HfCo2Ga [Fm-3m], neutral Co-on-Ga antisite, 32-atom cell by DFT (r2SCAN) => mean outward shift of the defect site's first shell of neighbours -0.067 Å, largest shift of a host atom 0.067 Å
monoclinic Al<sub>6</sub>N<sub>2</sub>P<sub>3</sub>As [Cm], Pb<sub>Al</sub> defect (site 6 of 6), substituted fraction x = 1/18 by r²SCAN+rVV10 => calculated widest gap near the Fermi level 0.267 eV, calculated gap between filled and empty levels 0.000 eV
Nb2WAlC2 [P3m1] by r²SCAN+SOC => density of states within about 0.4 eV of the Fermi level 0.408 states/eV per atom
tetragonal Fe<sub>4</sub>Pt<sub>3</sub>Ni [P4/mmm], (110)-oriented surface, film thickness 9.4 Å by DFT (LDA) => calculated band gap 0.00 eV
triclinic Bi<sub>2</sub>Sb<sub>4</sub>Se<sub>9</sub> [P-1] by HSE12 => calculated band gap 0.74 eV
LaAs2 [P21/c] by rSCAN => calculated band gap 0.32 eV
vacancy-ordered double perovskite Rb<sub>2</sub>PdBr<sub>6</sub>, (110)-oriented surface, film thickness 3.6 Å by r²SCAN+D3(BJ)-ATM => electron affinity 5.30 eV
trigonal WMoC [P-3m1], (10-10)-oriented surface, film thickness 10.5 Å by DFT-PBEsol => density of states within about 0.2 eV of the Fermi level 0.632 states/eV per atom
rhombohedral CaCoNi<sub>2</sub>Ga<sub>4</sub> [R-3m], (11-20)-oriented surface, film thickness 4.0 Å by hybrid DFT (HSE06) => density of states within about 0.2 eV of the Fermi level 0.488 states/eV per atom
tetragonal Ti<sub>2</sub>Ag<sub>3</sub> [P4/nmm] by DFT (r2SCAN) => density of states within about 0.2 eV of the Fermi level 0.455 states/eV per atom, spin polarisation near the Fermi level 7.38 %, largest spin moment on one atom 0.669 μB
orthorhombic HgZn<sub>4</sub>S<sub>4</sub>Se [Imm2], (100)-oriented surface, film thickness 7.8 Å by DFT (r2SCAN) => mean distance to the nearest neighbour 2.319 Å, distance between the film's outermost nuclei 6.508 Å, shortest distance between two atoms 2.273 Å
cubic SrCu<sub>7</sub>O<sub>12</sub> [Im-3], Ni<sub>Cu</sub> defect (4-fold site), substituted fraction x = 1/14 by HISS => net spin moment of the cell 15 μB, largest spin moment on one atom 1.078 μB
monoclinic In<sub>5</sub>Sn<sub>2</sub> [C2/m], (001)-oriented surface, film thickness 22.1 Å by DFT (r2SCAN) => work function 4.02 eV
rhombohedral SrAu<sub>6</sub>Ge [R-3m], (10-10)-oriented surface, film thickness 9.9 Å by WC => density of states within about 0.2 eV of the Fermi level 0.319 states/eV per atom
LaRuIrP2 [P4/nmm] by DFT-PBEsol (remark: without LO-TO splitting) => highest zone-center phonon frequency 387 cm-1
ScTe [P63/mmc], Sb substituting for Sc, 1 in 16 by hybrid DFT (HSE06) => density of states within about 0.4 eV of the Fermi level 0.492 states/eV per atom
La2Pd3Zn6 [P31m], neutral Zn interstitial, 33-atom cell, from the pure elements by PET-MAD-S 1.6 (machine-learned potential) => formation energy 0.69 eV
hexagonal Ti<sub>2</sub>ZnN [P6<sub>3</sub>/mmc], (10-10)-oriented surface, film thickness 5.2 Å by hybrid DFT (HSE06) => work function 3.67 eV
orthorhombic In<sub>5</sub>PAs<sub>2</sub>Sb<sub>2</sub> [Imm2], (100)-oriented surface, film thickness 6.6 Å by DFT (LDA) => electron affinity 4.62 eV
Hf8Au2SiGeC4 [Imm2] by LDA (VWN) (remark: doubtful: it includes the strain energy of another functional's geometry) => energy of mixing from Hf4AuGeC2 and Hf4AuSiC2 in the P-6m2 structure 0.579 meV/atom
hexagonal La<sub>3</sub>CuSiS<sub>7</sub> [P6<sub>3</sub>], Ga<sub>Si</sub> defect, substituted fraction x = 1/4 by hybrid DFT (HSE06) => substitution energy 1.68 eV
orthorhombic Fe<sub>3</sub>B<sub>4</sub> [Immm], (010)-oriented surface, film thickness 5.9 Å by PBEsol+DMFT => largest lasting moment of a d shell in the paramagnet 1.295 μB, largest instantaneous moment of a d shell 2.008 μB
anatase TiO<sub>2</sub>, (110)-oriented surface, film thickness 4.0 Å by DFT (LDA) => electron affinity 4.42 eV; vs lab value: TiO2 (anatase, I41/amd): electron affinity = 4.1 eV (conduction band minimum relative to vacuum)
Ba2AgO4 [I4/mmm], (001) surface, 12.9 Å film by DFT-PBEsol => calculated band gap 0.00 eV